First-principles data

## ThOI2 in R3m
rVV10 results
compression modulus: 43 GPa

## Zr5TiZn4 in P4/mmm, No. 123
GGA-PBEsol results
compression modulus: 114 GPa

## Ag2AsS3 in Imm2, No. 44
PET-OMAD-S (machine-learned potential) results
compression modulus: 57 GPa

## SrCaNCl in R3m, No. 160
GGA-PBEsol results
compression modulus: 58 GPa

## Ir2Ni12CuAg in Cmmm, No. 65
MACE-MPA-0 (machine-learned potential) results
compression modulus: 206 GPa

## Sc3RhPt3 in R-3
GGA-PBEsol results
compression modulus: 150 GPa

## ZrGe2O6 in P-31m
rigid-ion Morse (force field) results
compression modulus: 266 GPa

## Zr3Mn2Au in P4/mmm, No. 123
SevenNet-l3i5 (machine-learned potential) results
compression modulus: 130 GPa